With r2SCAN+U, we obtain for Mn1 Na1 O4 V1 (Pnma) an electron effective mass along [100] of 4.9 m0 and an effective electron mass in the b direction of 35 m0.
Calculations on Ga1 In1 S1 Se1 (P3m1) with r2SCAN+rVV10 yield an electron effective mass in the ab plane of 0.18 m0 and an effective mass of electrons along the crystallographic c axis of 0.19 m0.